compound	space group	system	functional	remark	result	experiment
Sc2SeTe2	R-3m	-	optB88-vdW	doubtful: it includes the strain energy of another functional's geometry	formation energy -1.44 eV atom⁻¹	-
TaW	-	film, in (100) orientation,, around 11 angstroms thick, outermost tantalum swapped out for titanium	DFT-LDA	-	computed VBM–CBM gap 0.00 eV	-
CdZn$_2$Se$_3$	P3m1, No. 156	neutral V$_{\mathrm{Cd}}$, simulation box of 24 atoms	PBE+D4+U	doubtful: the moment doesn't fit the electron count, so bands are partly filled on this k-mesh	net spin magnetisation per cell 0.774 μB; maximum atom-resolved spin moment 0.108 μB	-
TiPtS$_2$Se$_2$	P-3m1, No. 164	Fe$_{\mathrm{Pt}}$, 1-in-4 replacement	rev-vdW-DF2	-	density of electronic states g(E) within roughly 0.4 eV on either side of the Fermi level 0.353 states/eV per atom; spin polarisation near the Fermi level -27.51 %; net spin magnetisation per cell 1.282 μB; maximum atom-resolved spin moment 1.288 μB	-
TiCoSi	Pnma, No. 62	(001) surface plane, slab thickness = 10.3 Å	DFT (PBE)	-	work function Φ 3.75 eV	-
RuIr	Pmmn, No. 59	-	DFT (PBE)	-	density of electronic states g(E) within roughly 0.2 eV on either side of the Fermi level 0.923 states/eV per atom; average Fermi velocity 5.063 10⁵ m/s	-
TiVO4	Pc	(010) surface, 9.1 Å film	DFT (PBE)	-	maximum atom-resolved spin moment 1.391 μB	-
WTiSi$_2$	P-6m2, No. 187	Mn$_{\mathrm{W}}$, 1-in-9 replacement	DFT (PBE)	-	unit-cell edge length a 2.955 Å; c 7.843 Å; mean dopant-site bond length (CN = 6) 2.471 Å; relative change in volume per atom -1.125 %	-
InBN2	Cm	-	HSE06@PBE	-	computed VBM–CBM gap 1.34 eV	-
CuPt-ordered GaP$_{0.5}$As$_{0.5}$	R3m, No. 160	(11-20) surface plane, slab thickness = 4.0 Å	DFT (PBE)	-	IP 5.40 eV	-
L10 FePd	P4/mmm, No. 123	-	MACE-MPA-0 (machine-learned potential)	-	average volume per atom 14.0 Å^3/atom	-
Pd$_2$HgTe$_3$	P-3m1, No. 164	-	PW91	-	density of electronic states g(E) within roughly 0.4 eV on either side of the Fermi level 0.329 states/eV per atom	-
4H-SiC	-	N$_{\mathrm{C}}$ (site 2 of 2), 1-in-16 replacement	DFT-LDA	doubtful: it includes the strain energy of another functional's geometry	substitutional energy -0.70 eV	-
cubic K$_3$Sb	-	(110) surface plane, slab thickness = 14.5 Å	optB88-vdW	-	computed VBM–CBM gap 0.50 eV	K3Sb (cubic, Fm-3m): band gap = 1.4 eV (p-type photocathode)
SrLa	P-6m2, No. 187	-	PBE+D3(BJ)	-	density of electronic states g(E) within roughly 0.2 eV on either side of the Fermi level 1.706 states/eV per atom; average Fermi velocity 2.128 10⁵ m/s	-
AlGaN2	P3m1	Pb substituting for Ga, 1 in 9	LAK	-	net spin magnetisation per cell 1 μB; maximum atom-resolved spin moment 0.217 μB	-
Hf$_2$ZrMoPb$_2$	C2/m, No. 12	neutral Pb$_{\mathrm{Hf}}$, 36-atom supercell, referenced to the pure elements	PET-OMat-S (machine-learned potential)	-	formation energy 1.42 eV	-
LaBi$_3$	-	film, in (111) orientation,, around 9 angstroms thick, outermost bismuth swapped out for tin	DFT (PBE)	doubtful	density of electronic states g(E) within roughly 0.2 eV on either side of the Fermi level 0.682 states/eV per atom	-
InGaO$_3$	R-3, No. 148	(0001) surface plane, slab thickness = 14.1 Å	DFT (PBE)	-	IP 6.15 eV	-
ordered Ga$_{0.8}$Al$_{0.2}$P	Imm2, No. 44	(010) surface plane, slab thickness = 9.7 Å	HSE06@PBE	-	computed minimum direct band gap 2.262 eV	-
Li$_5$NCl$_2$	R-3m, No. 166	C$_{\mathrm{N}}$, 1-in-4 replacement	DFT (r2SCAN)	-	mean dopant-site bond length (CN = 8) 2.140 Å; relative change in volume per atom 2.271 %	-
Ga$_2$O$_3$	-	film, in (100) orientation,, ≈12-Å-thick layer	DFT (PBEsol)	-	computed VBM–CBM gap 2.19 eV	-
ordered Ga$_{0.5}$Al$_{0.5}$Sb$_{0.75}$As$_{0.25}$	Fmm2, No. 42	-	PET-MAD-S 1.6 (machine-learned potential)	-	average volume per atom 27.5 Å^3/atom	-
MoFeGa$_2$Ge$_2$	P-4m2, No. 115	-	DFT (r2SCAN)	-	magnetic moment per atom 0.46 μ_B/atom	-
ordered GaTe$_{0.25}$Se$_{0.25}$S$_{0.5}$	P3m1, No. 156	neutral Te$_{\mathrm{i}}$, simulation box of 32 atoms	PBE+D4	-	computed width of the largest electronic gap close to E$_F$ 0.223 eV; computed E$_{LUMO}$ − E$_{HOMO}$ 0.223 eV	-
ordered Hf$_{0.5}$Zr$_{0.5}$SnO$_4$	Pmm2, No. 25	-	AM05	-	average volume per atom 20.5 Å^3/atom	-
ordered Si$_{0.75}$Ge$_{0.25}$	P-4m2, No. 115	-	MACE-MPA-0 (machine-learned potential)	-	average volume per atom 21.1 Å^3/atom	-
ordered AlP$_{0.6}$As$_{0.4}$	-	film, in (100) orientation,, parent-cubic {110} orientation, with a thickness of about 8 Å	DFT (PBE)	-	IP 5.60 eV	-
L10 AuCu	P4/mmm, No. 123	(110) surface plane, slab thickness = 12.3 Å	DFT (r2SCAN)	-	work function Φ 4.87 eV	-
SrAuSi3	I4mm	(100) surface, 8.8 Å film	DFT (r2SCAN)	-	mean nearest-neighbour distance 2.602 Å; z$_{max}$ − z$_{min}$ of the slab's atomic positions 6.834 Å; shortest nearest-neighbor distance 2.419 Å	-
orthorhombic tridymite (SiO2)	C2221	neutral Si vacancy, 36-atom cell, O-rich	r2SCAN+rVV10	doubtful: it includes the strain energy of another functional's geometry	formation energy 7.98 eV	-
CsBSe$_3$	P2$_1$/c, No. 14	(001) surface plane, slab thickness = 8.9 Å	PBE0@PBE	-	computed minimum direct band gap 3.482 eV	-